Calculated properties

Within DFT-r2SCAN, Ba5Ta2O9Cl2 (P63/mmc) is found to have an ε_elec from r2SCAN of 3.24.

Within DFT-r2SCAN, LiBeAs (P4/nmm) is found to have an ε_elec from r2SCAN of 8.10.

Zn2GaPN4 (I-42m) was studied in DFT-r2SCAN, where its ε_elec from r2SCAN equals 5.15.

Within DFT-r2SCAN, RhOF (No. 14) is found to have an ε_elec from r2SCAN of 10.26.

Si7O2N7H3 (P1) was studied in DFT-r2SCAN, where its ε_elec from r2SCAN equals 2.97.

Within DFT-r2SCAN, Cu2Ti2O5 (C2/m) is found to have an ε_elec from r2SCAN of 6.95.

CaAl2S4 (No. 82) was studied in DFT-r2SCAN, where its ε_elec from r2SCAN equals 4.32.

Within DFT-r2SCAN, TlCl3 (No. 12) is found to have an ε_elec from r2SCAN of 3.74.

laffittite (AgHgAsS3) was studied in DFT-r2SCAN, where its ε_elec from r2SCAN equals 8.64.

Rb2Lu3AuO6 (No. 166) was studied in DFT-r2SCAN, where its ε_elec from r2SCAN equals 4.10.

orthorhombic LaInO3 (No. 62) was studied in DFT-r2SCAN, where its ε_elec from r2SCAN equals 4.48.

elpasolite-type Rb2NaAlF6 was studied in DFT-r2SCAN, where its ε_elec from r2SCAN equals 2.04.

Experiment gives SrO (Fm-3m) an electronic permittivity of 3.31 (square of refractive index). rock-salt SrO was studied in DFT-r2SCAN, where its ε_elec from r2SCAN equals 3.52.

Ca2Si (Fm-3m) was studied in DFT-r2SCAN, where its ε_elec from r2SCAN equals 9.73.

Cs2Mg(TeO3)2 (No. 5) was studied in DFT-r2SCAN, where its ε_elec from r2SCAN equals 2.67.

Within DFT-r2SCAN, ordered Mg0.8Cd0.2S (No. 139) is found to have an ε_elec from r2SCAN of 5.45.

Experiment gives CdGa2S4 (I-4) an electronic permittivity of 6.2 (along c, 300 K). defect chalcopyrite CdGa2S4 (No. 82) was studied in DFT-r2SCAN, where its ε_elec from r2SCAN equals 5.36.

Within DFT-r2SCAN, KCu3S2 (No. 12) is found to have an ε_elec from r2SCAN of 7.29.

Cu2ZnSiS4 (Pmn21) was studied in DFT-r2SCAN, where its ε_elec from r2SCAN equals 6.73.

Mg2SnS4 (No. 121) was studied in DFT-r2SCAN, where its ε_elec from r2SCAN equals 4.25.

In experiments on Al2O3 (R-3c), the electronic permittivity is 3.1 (single crystal, 300 K). Within DFT-r2SCAN, α-Al2O3 is found to have an ε_elec from r2SCAN of 3.04.

Within DFT-r2SCAN, CaGe2Cl4 (P-3m1) is found to have an ε_elec from r2SCAN of 5.13.

CuAuI2 (No. 67) was studied in DFT-r2SCAN, where its ε_elec from r2SCAN equals 6.29.

Within DFT-r2SCAN, LiHCO3 (Cc) is found to have an ε_elec from r2SCAN of 2.25.